amorphous HfO2 with a surface OH density of 6.7 nm⁻², surface Hf atom (bonded to 7 O; 2.5 Å below the adsorbate-free surface's top heavy atom) beside reacted HCl (split into Cl (on Hf) and H (on O)), 0.84 nm⁻² coverage
functional: HSE06 ΔSCF on r²SCAN+rVV10 geometries
remark: its lab check passed, but had no case like this; one small patch, and a learned potential made the glass; other products may be lower; less sure for a transition metal in a compound
ΔE_B(Hf 4f7/2) relative to the substrate line: 0.67 eV

amorphous SiO2 with a surface OH density of 4.1 nm⁻², Hf atom (in C11H24HfN3; bonded to 3 N and 5 C, and to O of the surface) of reacted HfCp(NMe2)3 (turned into C11H24HfN3 (with H from the slab, on O)), 0.69 nm⁻² coverage
functional: PBEsol ΔSCF on r²SCAN+rVV10 geometries
remark: not checked against measurements; one small patch, and a learned potential made the glass; the surface is metastable, as it has a lower form; other products may be lower; less sure for a transition metal in a compound
Hf 4f7/2 CLS (reference: Hf coordinated to 3 N and 5 C in a free CpHf(NMe2)3 molecule): 0.69 eV